Simulation summary

DFT-r2SCAN run on CsSr2F5 in I4/mmm finished: minimum optical phonon frequency ω_min at the Γ point (imaginary modes negative) = -56.85 cm^-1, relative permittivity ε_r (electronic contribution, averaged over directions) = 2.175, n_avg (long-wavelength limit, mean over directions) = 1.475, birefringence (n_e − n_o) = -0.022
PET-OMat-S (machine-learned potential) run on Ba2CrSbO6 in Fm-3m, -0.75% biaxial strain in the (111) plane finished: minimum optical phonon frequency ω_min at the Γ point (imaginary modes negative) = 123.2 cm^-1
DFT-r2SCAN run on Mg3Zn2Se2Te3 in Imm2, on the lattice of Cd3Zn2Se2Te3 finished: minimum optical phonon frequency ω_min at the Γ point (imaginary modes negative) = 39.78 cm^-1
DFT-PBEsol run on HfZrSi in Ima2 finished: minimum optical phonon frequency ω_min at the Γ point (imaginary modes negative) = 111.0 cm^-1
DFT-PBEsol run on RuNi in R-3m finished: minimum optical phonon frequency ω_min at the Γ point (imaginary modes negative) = 141.1 cm^-1
DFT-PBEsol run on Zr2AlSb3 in P-4m2 finished: minimum optical phonon frequency ω_min at the Γ point (imaginary modes negative) = 86.82 cm^-1, ρ_ph(300 K) in the ab plane = 20.33 μΩ cm, ρ_ph(300 K) along c = 136.5 μΩ cm, electron-phonon mass enhancement parameter λ = 0.324, electron mean free path λ (300 K) = 8.659 nm
PET-OMAD-S (machine-learned potential) run on LaPdZnSi2 in I-4m2, on the lattice of LaPdZnGe2 finished: minimum optical phonon frequency ω_min at the Γ point (imaginary modes negative) = 67.22 cm^-1
MEAM (force field) run on hexagonal close-packed Ir, +1.2% biaxial strain in the (11-20) plane finished: minimum optical phonon frequency ω_min at the Γ point (imaginary modes negative) = 138.6 cm^-1
EAM (force field) run on Ni2Cu2Al in I4/mmm, -2% biaxial strain in the (001) plane finished: minimum optical phonon frequency ω_min at the Γ point (imaginary modes negative) = 132.2 cm^-1
DFT-HSE06 run on K6Au4BrCl in I4/mmm finished: minimum optical phonon frequency ω_min at the Γ point (imaginary modes negative) = 18.90 cm^-1
SevenNet-l3i5 (machine-learned potential) run on Sc3Ni2Hg in P4/mmm, on the lattice of Sc3Ni2Zn finished: minimum optical phonon frequency ω_min at the Γ point (imaginary modes negative) = 60.23 cm^-1
PET-MAD-S 1.6 (machine-learned potential) run on SbSO in I4/mmm, -2% uniaxial strain along [110] finished: minimum optical phonon frequency ω_min at the Γ point (imaginary modes negative) = -51.89 cm^-1
MACE-MPA-0+D3(BJ) (machine-learned potential) run on Ba3TiSe5 in I4/mcm, on the lattice of Ba3SiSe5 finished: minimum optical phonon frequency ω_min at the Γ point (imaginary modes negative) = 43.41 cm^-1
DFT-PBEsol run on YCrO3 in R-3c, on the lattice of LaCrO3 finished: minimum optical phonon frequency ω_min at the Γ point (imaginary modes negative) = -138.7 cm^-1
DFT-PBEsol run on W2AgCuAl8 in P312 finished: minimum optical phonon frequency ω_min at the Γ point (imaginary modes negative) = 91.09 cm^-1, ρ_ph(300 K) in the ab plane = 130.7 μΩ cm, ρ_ph(300 K) along c = 111.2 μΩ cm, electron-phonon mass enhancement parameter λ = 0.915, electron mean free path λ (300 K) = 2.022 nm
PBEsol+D3(BJ)-ATM run on Al3GaPAsSb2 in Amm2 finished: minimum optical phonon frequency ω_min at the Γ point (imaginary modes negative) = 47.06 cm^-1
PET-OMAD-S+D3(BJ) (machine-learned potential) run on BeZn2Te3 in Imm2 finished: minimum optical phonon frequency ω_min at the Γ point (imaginary modes negative) = 54.43 cm^-1
PET-OMat-S (machine-learned potential) run on YNi3Si2 in Cmmm finished: minimum optical phonon frequency ω_min at the Γ point (imaginary modes negative) = 126.8 cm^-1
MACE-MPA-0 (machine-learned potential) run on D03 Fe3Ge finished: minimum optical phonon frequency ω_min at the Γ point (imaginary modes negative) = 192.3 cm^-1
DFT-HSE06 run on Ag2ZnSiO4 in Pc, +0.5% uniaxial strain along [001] finished: minimum optical phonon frequency ω_min at the Γ point (imaginary modes negative) = 45.89 cm^-1
DFT-PBEsol run on LiInTe2 in P-3m1, at 2 GPa finished: minimum optical phonon frequency ω_min at the Γ point (imaginary modes negative) = 94.60 cm^-1
SevenNet-l3i5 (machine-learned potential) run on MoFe2InN in P4/mmm finished: minimum optical phonon frequency ω_min at the Γ point (imaginary modes negative) = -121.4 cm^-1
DFT-r2SCAN run on ordered Sn0.125Si0.875 in R3m finished: minimum optical phonon frequency ω_min at the Γ point (imaginary modes negative) = 64.85 cm^-1, average lattice thermal conductivity at 300 K = 49.22 W/mK, lattice thermal conductivity perpendicular to the c axis at 300 K = 63.36 W/mK, average lattice thermal conductivity of the isotopically pure crystal at 300 K = 54.66 W/mK
MACE-MPA-0 (machine-learned potential) run on zincblende GaSb in F-43m, +6.75% shear strain between [110] and [001] finished: minimum optical phonon frequency ω_min at the Γ point (imaginary modes negative) = 194.4 cm^-1